We ran r2SCAN with a full core hole on an O atom (neighbours Zn at 1.97 Å (which has 4 O), Zn at 2.01 Å (4 O), In at 2.15 Å (6 O), Zn at 2.20 Å (4 O); 3.18 Å from the defect) at an O vacancy (charge 0; the missing O was bonded to 2 In and 2 Zn; nearest metals In at 1.7 Å, Zn at 2.1 Å, Zn at 2.4 Å, In at 2.6 Å and Zn at 3.2 Å) in amorphous In-Zn oxide (In:Zn = 1:2) (1 eV broadening, energy scale calibrated to ZnO's measured peak) (remark: such values missed their lab check; a learned potential made the glass; it may ionize in a larger cell) and found that its O K-edge onset energy (σ = 0.25 Mb) is 531.59 eV, its centre of gravity of the oxygen K-edge X-ray absorption spectrum over 528–548 eV is 538.47 eV, its energy position of peak 1 of 4 in the O K-edge X-ray absorption near-edge structure is 533.0 eV, its energy of the 2nd of 4 peaks in the O K-edge XANES is 536.8 eV, its O K-edge absorption peak energy (3rd of 4 peaks) is 539.0 eV and its photon energy of the 4th of 4 absorption maxima at the oxygen K edge is 543.8 eV.

When an O atom (neighbours Ga at 1.77 Å (which has 4 O), Zn at 1.94 Å (4 O), In at 2.15 Å (5 O); 1.8 Å from the defect) at an O vacancy (charge +2; the missing O was bonded to 1 In, 1 Ga and 1 Zn; nearest metals Ga at 2.2 Å, In at 2.3 Å, Zn at 2.3 Å, Zn at 2.7 Å and Zn at 3.2 Å) in amorphous InGaZnO4 (cooled at 3 K/ps) (1 eV broadening, energy scale calibrated to ZnO's measured peak) is calculated with r2SCAN with a full core hole (remark: such values missed their lab check; a learned potential made the glass), the O K-edge onset energy (σ = 0.25 Mb) is 531.99 eV, the centre of gravity of the oxygen K-edge X-ray absorption spectrum over 528–548 eV is 538.77 eV, the energy position of peak 1 of 4 in the O K-edge X-ray absorption near-edge structure is 533.7 eV, the energy of the 2nd of 4 peaks in the O K-edge XANES is 537.6 eV, the O K-edge absorption peak energy (3rd of 4 peaks) is 541.3 eV and the photon energy of the 4th of 4 absorption maxima at the oxygen K edge is 546.1 eV.

We ran r2SCAN with a full core hole on an O atom (neighbours Ga at 1.96 Å (which has 5 O), In at 2.02 Å (5 O), In at 2.09 Å (6 O)) in amorphous multicomponent oxide with In, Ga and Zn cations in a mole ratio of 3:2:1 (defect-free, melt-quenched sample 1, broadened by 1 eV, energy scale aligned to the experimental peak of ZnO) (remark: such values missed their lab check; a learned potential made the glass) and found that its O K-edge onset energy (σ = 0.25 Mb) is 531.52 eV, its centre of gravity of the oxygen K-edge X-ray absorption spectrum over 528–548 eV is 538.61 eV, its energy position of peak 1 of 3 in the O K-edge X-ray absorption near-edge structure is 533.7 eV, its energy of the 2nd of 3 peaks in the O K-edge XANES is 535.1 eV and its O K-edge absorption peak energy (3rd of 3 peaks) is 538.0 eV.

When an O atom (neighbours Ga at 1.83 Å (which has 4 O), Ga at 1.86 Å (4 O), Zn at 1.94 Å (4 O)) in amorphous gallium-zinc oxide (1:1 Ga:Zn) (defect-free, melt-quenched sample 4, broadened by 1 eV, energy scale aligned to the experimental peak of ZnO) is calculated with r2SCAN with a full core hole (remark: such values missed their lab check; a learned potential made the glass), the O K-edge onset energy (σ = 0.25 Mb) is 532.70 eV, the centre of gravity of the oxygen K-edge X-ray absorption spectrum over 528–548 eV is 538.76 eV, the energy position of peak 1 of 2 in the O K-edge X-ray absorption near-edge structure is 535.7 eV and the energy of the 2nd of 2 peaks in the O K-edge XANES is 537.4 eV.

We ran LAK with a full core hole on r2SCAN geometries on an O atom (neighbours Zn at 1.94 Å (which has 5 O), Zn at 1.95 Å (4 O), Zn at 1.98 Å (4 O), Ga at 2.24 Å (5 O)) in amorphous multicomponent oxide with In, Ga and Zn cations in a mole ratio of 2:1:3 (defect-free, melt-quenched sample 5, broadened by 1 eV, energy scale aligned to the experimental peak of ZnO) (remark: such values missed their lab check; a learned potential made the glass) and found that its O K-edge onset energy (σ = 0.25 Mb) is 531.91 eV, its centre of gravity of the oxygen K-edge X-ray absorption spectrum over 528–548 eV is 538.51 eV, its energy position of peak 1 of 2 in the O K-edge X-ray absorption near-edge structure is 534.5 eV and its energy of the 2nd of 2 peaks in the O K-edge XANES is 541.9 eV.

We ran r2SCAN with half a core hole on an O atom (neighbours In at 2.05 Å (which has 5 O), In at 2.07 Å (5 O), In at 2.09 Å (6 O)) in In₂O₃ with an amorphous structure (defect-free, melt-quenched sample 6, broadened by 1 eV, energy scale aligned to the experimental peak of ZnO) (remark: such values missed their lab check; a learned potential made the glass) and found that its O K-edge onset energy (σ = 0.25 Mb) is 531.35 eV, its centre of gravity of the oxygen K-edge X-ray absorption spectrum over 528–548 eV is 538.69 eV, its energy position of peak 1 of 3 in the O K-edge X-ray absorption near-edge structure is 533.6 eV, its energy of the 2nd of 3 peaks in the O K-edge XANES is 539.8 eV and its O K-edge absorption peak energy (3rd of 3 peaks) is 545.7 eV.

When an O atom (neighbours Ga at 1.84 Å (which has 4 O), Ga at 2.05 Å (5 O), Zn at 2.14 Å (5 O), Zn at 2.34 Å (4 O)) in amorphous multicomponent oxide with In, Ga and Zn cations in a mole ratio of 2:3:1 (defect-free, melt-quenched sample 3, broadened by 1 eV, energy scale aligned to the experimental peak of ZnO) is calculated with LAK with a full core hole on r2SCAN geometries (remark: such values missed their lab check; a learned potential made the glass), the O K-edge onset energy (σ = 0.25 Mb) is 532.07 eV, the centre of gravity of the oxygen K-edge X-ray absorption spectrum over 528–548 eV is 538.32 eV, the energy position of peak 1 of 2 in the O K-edge X-ray absorption near-edge structure is 534.3 eV and the energy of the 2nd of 2 peaks in the O K-edge XANES is 541.3 eV.

When an O atom (neighbours In at 2.04 Å (which has 4 O), In at 2.10 Å (5 O), In at 2.34 Å (5 O), In at 2.47 Å (6 O); 2.39 Å from the defect) at an O vacancy (charge +2; the missing O was bonded to 3 In and 1 Zn; nearest metals In at 2.3 Å, In at 2.3 Å, In at 2.6 Å, Zn at 2.7 Å and In at 3.3 Å) in amorphous indium-zinc oxide (2:1 In:Zn) (broadened by 1 eV, energy scale aligned to the experimental peak of ZnO) is calculated with LAK with a full core hole on r2SCAN geometries (remark: such values missed their lab check; a learned potential made the glass; includes a lasting rearrangement of the glass), the O K-edge onset energy (σ = 0.25 Mb) is 531.37 eV, the centre of gravity of the oxygen K-edge X-ray absorption spectrum over 528–548 eV is 538.21 eV, the energy position of peak 1 of 3 in the O K-edge X-ray absorption near-edge structure is 533.4 eV, the energy of the 2nd of 3 peaks in the O K-edge XANES is 536.7 eV and the O K-edge absorption peak energy (3rd of 3 peaks) is 547.1 eV.